{"formula": "triclinic Cu₁₃Pt₂", "sg": "#2", "xc": "r2SCAN meta-GGA", "volume [Å³ per atom]": 12}
{"formula": "trigonal Pb₂V₆O", "sg": "#164", "xc": "DFT (PBEsol)", "volume [Å³ per atom]": 14}